compound, symmetry, system, functional, remark, result
(1 2 1) orthorhombic antiperovskite Ba3GeO surface, -, -, r2SCAN, perhaps lowered by a distortion, surface energy γ 0.48 J m-2
(10-10) HP-Bi2O3 surface, #159, -, r2SCAN+rVV10, -, surface energy γ 0.60 J m-2
zincblende BeS, -, "temperature: 300, carriers: holes, doping: 19", r2SCAN, -, longitudinal elastic modulus (AMSET input) 189 GPa
(0 1 0) orthorhombic HgCd2S3 surface, #36, -, r2SCAN, -, surface energy γ 0.34 J m-2